First-principles data

formula & symmetry & method & remark & mixing enthalpy with respect to Fd-3m In2Ge2O7 and Fd-3m Ga2Ge2O7 [meV per atom] \\
\hline
InGa3Ge4O14 & R-3m, No. 166 & r²SCAN & doubtful: the cell and its end members may not have kept one structure & -2.667 \\